With r²SCAN, we obtain for GaRhZr2 (P21/m) a volume of 19 Å3/atom.
Calculations on MgN2STi4 (P-6m2) with r²SCAN yield a volume of 13 Å3/atom.
With r2SCAN+U, we obtain for Bi4Mn2Nb4O23Sr4 (C2/m) a volume of 13 Å3/atom.
Calculations on Eu2HN (R-3m) with r²SCAN yield a volume of 17 Å3/atom.
With r2SCAN+U, we obtain for Fe3Mg3O8 (R-3m) a volume of 10 Å3/atom.
Calculations on F4FeH (C2/c) with r2SCAN+U+rVV10 yield a volume of 11 Å3/atom.
With r²SCAN, we obtain for Au7Sb3 (Immm) a volume of 22 Å3/atom.
With r2SCAN+U, we obtain for Ac2Cu2O5 (C2/m) a volume of 15 Å3/atom.
Calculations on MoO6Ra2Y (Immm) with r2SCAN+U yield a volume of 15 Å3/atom.
With r²SCAN, we obtain for Ac2F4Se (R-3m) a volume of 18 Å3/atom.
With r2SCAN+rVV10, we obtain for Pb2Sb2Sr (R-3m) a volume of 34 Å3/atom.
With r2SCAN+rVV10, we obtain for Cs4Te4Zr (P42/nmc) a volume of 51 Å3/atom.
Calculations on AuNb4Te8 (R-3m) with r2SCAN+rVV10 yield a volume of 28 Å3/atom.
Calculations on Zr5Ge3 (I4/mcm) with r²SCAN yield a volume of 20 Å3/atom.
With r²SCAN, we obtain for KGaOS (Pmc21) a volume of 21 Å3/atom.
With r²SCAN, we obtain for Cu2LaSb2 (Cmcm) a volume of 22 Å3/atom.
Calculations on W6Mo (R-3) with r²SCAN yield a volume of 16 Å3/atom.
Calculations on CsCuHfSSe2 (Cmcm) with r2SCAN+rVV10 yield a volume of 25 Å3/atom.
With r2SCAN+U, we obtain for Na2ZnNiF6 (P21/c) a volume of 11 Å3/atom.
Calculations on AgCeF6Tl (P-31c) with r²SCAN yield a volume of 21 Å3/atom.
Calculations on FeRh5In4 (P4/mmm) with r²SCAN yield a volume of 16 Å3/atom.
With r²SCAN, we obtain for B4Mo5V (P4/m) a volume of 11 Å3/atom.
With r²SCAN, we obtain for Ca2Co2Ga3 (C2/m) a volume of 18 Å3/atom.
With r²SCAN, we obtain for CuScSe2 (P2/m) a volume of 21 Å3/atom.